DFT results

Ca2MgS3 in Immm / DFT (r2SCAN) / hole Fröhlich coupling constant 2.64 / binding energy E_pol of a hole polaron 101 meV / polaron mass for holes 1.5 mₑ / effective longitudinal optical phonon frequency 36 meV
DyCuS2 in Pnma / DFT (r2SCAN) / hole Fröhlich coupling constant 1.41 / binding energy E_pol of a hole polaron 47 meV / polaron mass for holes 1.1 mₑ / effective longitudinal optical phonon frequency 33 meV